Calculated properties

[SG4] AgCu3Au4Sn4 (space group C2/m), (010) surface, 19.6 Å film (remark: doubtful: it includes the strain energy of another functional's geometry): surface energy γ = 0.92 J/m^2
[rMS-RPBEl] Mg₄IrPtSi₂ (112̄0) (space group P6̄m2, no. 187), t_film = 10.5 Å (remark: doubtful: it includes the strain energy of another functional's geometry): surface energy γ = 1.25 J/m^2
[HISS] Fe₂Ir (110) (space group C2/m, no. 12), t_film = 7.9 Å (remark: doubtful: it includes the strain energy of another functional's geometry): surface energy γ = 2.26 J/m^2
[HSE06] BaCaZn₂Sn₂ (112̄0) (space group P3̄m1, no. 164), t_film = 7.0 Å (remark: doubtful: it includes the strain energy of another functional's geometry): surface energy γ = 0.74 J/m^2